trigonal AlNaS₂ [No. 164]; evGW0@r2SCAN; calculated electronic band gap: 4.59 eV
rhombohedral ordered Cd₀.₈Zn₀.₂Se₀.₄Te₀.₆ [No. 160]; DFT-PBEsol (remark: doubtful: the gap is so narrow that the bands may be crossed or inverted); calculated electronic band gap: 0.10 eV
rhombohedral PtN₂O₂ [No. 166], at 3 GPa; DFT-HSE06; calculated electronic band gap: 3.40 eV
tetragonal Al₂CS [No. 115]; LC-ωPBE; calculated electronic band gap: 5.71 eV
orthorhombic LuSbO₄ [No. 65], on the lattice of ScSbO4; DFT-HSE06; calculated electronic band gap: 3.74 eV
trigonal NbTa₅S₆ [No. 162]; DFT-HSE06; calculated electronic band gap: 0.00 eV
tetragonal ordered Mg₀.₅Hg₀.₅Se [No. 115], +2.4% biaxial strain in the (001) plane; RS-DDH; calculated electronic band gap: 1.35 eV
LiYPdGe [F-43m]; PBE0; calculated electronic band gap: 1.33 eV
orthorhombic In₃Nb₂HfTi₆ [No. 65], -1.2% biaxial strain in the (001) plane; DFT (LDA); calculated electronic band gap: 0.00 eV
orthorhombic AgPd₂Ca₂ [No. 71]; SCAN+rVV10; calculated electronic band gap: 0.00 eV
cubic RaBa₃F₈ [No. 221]; r2SCAN+SOC; calculated electronic band gap: 6.89 eV
NaScSeTe [I212121]; MN12-SX; calculated electronic band gap: 2.89 eV
orthorhombic RbH₂I [No. 59]; DFT-PBEsol; calculated electronic band gap: 4.30 eV
monoclinic BaP₃ [No. 12], +2% biaxial strain in the (100) plane; DFT-r2SCAN; calculated electronic band gap: 0.80 eV
LiScPtSn [F-43m], +1% biaxial strain in the (001) plane; DFT-HSE06; calculated electronic band gap: 1.05 eV
tetragonal ZnCuYLa [No. 99], on the lattice of LaYAuZn; WC; calculated electronic band gap: 0.00 eV